DFT results

Crystal & System & Method & Remark & Result \\
\hline
clean TiN(100) slab & surface Ti atom (bonded to H and 5 N; 0.1 Å below the adsorbate-free surface's top heavy atom; one of 2 alike) beside intact adsorbed SiH3(NMe2), adsorption density 0.86 nm⁻² & r²SCAN ΔSCF on r²SCAN+rVV10 geometries & its lab check passed, but had no case like this & core-level Ti 2p3/2 binding-energy shift (relative to the substrate's own line) 0.07 eV; initial-state part of the Ti 2p3/2 shift (relative to the substrate's own line) 0.14 eV; final-state (screening) part of the Ti 2p3/2 shift (relative to the substrate's own line) -0.07 eV \\
bare (001) surface of C54-TiSi2 & surface Ti atom (bonded to 8 Si, and to Cl and Si of the adsorbate; level with the adsorbate-free surface's top heavy atom; one of 2 alike) beside intact adsorbed SiCl2, adsorption density 0.64 nm⁻² & r²SCAN ΔSCF on r²SCAN+rVV10 geometries & its lab check passed, but had no case like this; the thin slab distorts; the surface is metastable, as it has a lower form; at best metastable, as a reacted form is lower & core-level Ti 2p3/2 binding-energy shift (relative to the substrate's own line) 0.48 eV; initial-state part of the Ti 2p3/2 shift (relative to the substrate's own line) 0.90 eV; final-state (screening) part of the Ti 2p3/2 shift (relative to the substrate's own line) -0.42 eV \\
clean rutile TiO2(110) surface & surface Ti atom (bonded to 5 O, and to O of the adsorbate; 1.3 Å below the adsorbate-free surface's top heavy atom) beside reacted MoO2Cl2 (split into ClMoO2 (on O and Ti) and Cl (on Ti)), adsorption density 0.87 nm⁻² & HSE06 ΔSCF on r²SCAN+rVV10 geometries & its lab check passed, but had no case like this; other products may be lower; less sure for a transition metal in a compound & core-level Ti 2p3/2 binding-energy shift (relative to the substrate's own line) 0.38 eV \\